We ran ωB97X-D3(BJ) on the gas-phase oxidative addition Pt(CH3)2(CO)2 + H2O → PtH(CH3)2(OH)(CO)2 (remark: the path may end in a higher isomer of the product) and found that its Hirshfeld (stockholder) charge of platinum in the product is 0.45 e.